{"formula": "BeCu2GeSe4", "sg": "Amm2", "xc": "HSE06", "calculated band-gap energy [eV]": 0.00}
{"formula": "Sn2PtS6", "sg": "C2/m", "xc": "MACE-MPA-0+D3(BJ) (machine-learned potential)", "cell volume per atom [A^3/atom]": 21.0}
{"formula": "GeSi7", "sg": "Pmma, No. 51", "case": "neutral Ge(Si) (site 2 of 5), periodic cell with 32 atoms", "xc": "r2SCAN", "calculated largest spacing between adjacent energy levels near the Fermi level [eV]": 0.684, "calculated ε(lowest unoccupied) − ε(highest occupied) [eV]": 0.684}
{"formula": "C2Ge3Si11", "sg": "P1, No. 1", "case": "neutral V(Si) (site 9 of 11), periodic cell with 32 atoms", "xc": "HSEsol", "DOS near E_F (about ±0.4 eV) [states/eV per atom]": 0.109}